DFT results

| crystal | space group | system | functional | result |
|---|---|---|---|---|
| In2GaAsSe3 | P3m1, trigonal | - | DFT (r2SCAN) | calculated Kane energy of the transition across the least direct gap 0.19 eV |
| SiC | P6222 | gap: HSE06, wavelength: 589, thickness: 500 | DFT (r2SCAN) | calculated Kane energy of the transition across the least direct gap 4.58 eV |
| Ge2O3Se | C2, monoclinic | - | DFT (r2SCAN) | calculated Kane energy of the transition across the least direct gap 0.74 eV |
| GaPHI | P3m1, trigonal | - | r2SCAN+rVV10 | calculated Kane energy of the transition across the least direct gap 0.51 eV |
| gallium monoxide | P4_2/m, tetragonal | - | DFT (r2SCAN) | calculated Kane energy of the transition across the least direct gap 7.35 eV |
| Ta2V4O9 | P-1, triclinic | - | r2SCAN+U | calculated Kane energy of the transition across the least direct gap 0.01 eV; calculated height of the onset of absorption above the band gap 0.09 eV; birefringence at 589 nm 0.453; refractive index at 589 nm 3.18 |
| TiRuTe | F-43m | gap: HSE06, wavelength: 1550, thickness: 500 | r2SCAN+rVV10 | calculated Kane energy of the transition across the least direct gap 1.06 eV |
| Ba4Zr3TeO12 | Im-3m | - | DFT (r2SCAN) | calculated Kane energy of the transition across the least direct gap 3.65 eV |
| Ni7O8 | Fm-3m, cubic | gap: G0W0, wavelength: 589, thickness: 500 | DFT (r2SCAN) | calculated Kane energy of the transition across the least direct gap 0.13 eV |
| potassium pentaselenide | C2/m, monoclinic | gap: HSE06, wavelength: 589, thickness: 100 | DFT (r2SCAN) | calculated Kane energy of the transition across the least direct gap 0.19 eV |
| boron antimonide | F-43m, cubic | - | DFT (r2SCAN) | calculated Kane energy of the transition across the least direct gap 13.96 eV |
| Zn9Ga4Te11 | Pmm2 | - | r2SCAN+rVV10 | calculated Kane energy of the transition across the least direct gap 1.10 eV |